Q: What does r2SCAN+rVV10 give for polar orthorhombic (Pca21) HfO₂ with Sr on 3.12% of the cation sites and compensating vacancies on 1.56% of the O sites (Hf₃₁SrO₆₃ SQS (one configuration), (111) film strained biaxially by -3%, collective polarization reversal, o-t-o path) (remark: not checked against measurements; the tetragonal structure is no minimum here, so the path may pass by others)?
A: The transition-state energy for polarization switching, relative to the initial polar state is 63.0 meV per formula unit, the ΔE(reversed − initial), same dopant site occupancy is 48.4 meV per formula unit, the switched charge density along c divided by two (Ps) is 54.9 μC/cm2 and the spontaneous polarization Ps perpendicular to the film plane is 33.1 μC/cm2.

Task: estimate the r2SCAN on r2SCAN+rVV10 geometries result for a W atom (in F4W; bonded to 4 F, and to 2 N of the surface) of reacted WF6 (split into F4W (on Al and N) and 2 × F (on Al)) on bare AlN(10-10) (coverage 1.08 per nm²) (remark: other products may be lower).
Answer: net Bader charge of the tungsten atom in the ground state 2.83 e

Task: estimate the HSE06 ΔSCF on r2SCAN+rVV10 geometries result for an F atom (bonded to Xe, and to Al of the surface) of intact adsorbed XeF2 on OH-terminated amorphous Al₂O₃ (7.2 OH nm⁻²) (adsorption density 0.90 nm⁻²) (remark: its lab check passed, but had no case like this; one small patch, and a learned potential made the glass; the surface is metastable, as it has a lower form; at best metastable, as a reacted form is lower; less sure, as electrons probably drifted into a level that the hole pulls down).
Answer: BE(F 1s) relative to E_vac of the surface prior to adsorption (single-line experimental calibration) 691.08 eV

Task: estimate the DFT (r2SCAN) result for a Ga atom (bonded to 4 O; 3.81 Å from the defect) at an O vacancy holding two H (charge 0; as two H on metals; the missing O was bonded to 3 Ga; nearest metals Ga at 2.0 Å, Ga at 2.0 Å, Ga at 2.5 Å, Ga at 3.2 Å and Ga at 3.6 Å) in amorphous In-Ga oxide (In:Ga = 1:5) (remark: such values missed their lab check; a learned potential made the glass).
Answer: ⁷¹Ga quadrupole coupling C_Q (eQV_zz/h) 20.5 MHz and quadrupolar asymmetry parameter ηQ 0.06

Q: What does HISS give for a regular silicon–oxygen bond near the interface of amorphous SiO₂ deposited on amorphous InGaZnO₄ (model 2) (0.8 Å into the amorphous SiO2 from interface 2, total charge 0, reaction: Si-O + H2O → Si-OH + H-O) (remark: one path at one site in one model; an end point may not be fully relaxed; more than one step, with one saddle converged; not checked against measurements)?
A: The forward energy barrier is 1.33 eV.

Task: estimate the r2SCAN (VASP) result for Ga on Si's site at the intrinsic stacking fault on (111) in Si (space group Fd-3m) (charge -1, relative to its site in the bulk) (remark: not checked against measurements; may be wrong, to judge by measurements).
Answer: segregation energy in a hexagonally stacked layer 0.4 Å from the fault centre -0.035 eV, segregation energy in a hexagonally stacked layer 2.8 Å from the fault centre -0.032 eV, site energy at 3.6 Å from the fault center (cubic stacking) -0.006 eV, site energy at 5.9 Å from the fault center (cubic stacking) -0.002 eV and site energy at 9.8 Å from the fault center (cubic stacking) -0.001 eV

Q: What does r2SCAN-D4//ωB97X-D3(BJ) give for the gas-phase reaction Ru(EtCp)(dmpd) + C6H5OH → Ru(OC6H5)(EtCp) + Hdmpd (second reactant: a molecular model of a phenolic hydroxyl; surface modeled: an oxidised carbon mask, or a resist; Hdmpd: 2,4-dimethyl-1,3-pentadiene, dmpd: 2,4-dimethylpentadienyl) (remark: not checked against measurements; the new group bends back onto the metal, which a surface may not allow)?
A: The ΔrH(298 K) is 135.2 kJ mol⁻¹.

Task: estimate the rev-vdW-DF2//r2SCAN+rVV10 result for the reaction O-H* + Hf(OtBu)4 → O-Hf(OtBu)3* + tBuOH (Hf(OtBu)4 = tetrakis(tert-butoxo)hafnium) at a full inhibitor layer of trimethoxy(propyl)silane (bound by Si(nPr)(OMe)3 + H* → SiC5H13O2* + CH4O; 2.5 per nm²) on amorphous HfO₂ surface with an OH density of 6.7 nm⁻² (lateral cell area: 1.19 nm²) (remark: not checked against measurements; from a constrained structure, not a true saddle; one patch of a glass that a learned potential made).
Answer: transition-state level, with the zero of energy at the separated reactants 4.02 eV and change in transition-state energy due to the inhibitor (inhibited − uninhibited, most favorable site on each) 5.52 eV